Simulation summary

Calculations on Cd2ZnCl6 (P-31m, trigonal) with r²SCAN+D4 yield a m_e* of 0.27 m_e.

Calculations on MgIn2O2Cl4 (C2/m, monoclinic) with DFT (r2SCAN) yield a m_e* of 0.47 m_e.

With r²SCAN+rVV10, we obtain for Rb2TiCl4F2 (C2/m, monoclinic) a m_e* of 3.97 m_e.

With r²SCAN+rVV10, we obtain for BiCdO2Cl (P2_1/m, monoclinic) a m_e* of 0.70 m_e.